| compound | symmetry | theory | bulk elastic modulus [GPa] |
|---|---|---|---|
| Be₄Zn₃B₁₂ | Pm-3n, no. 223 | r2SCAN | 131 |
| K₃FeO₄ | P2₁2₁2₁, no. 19 | r2SCAN+U | 38 |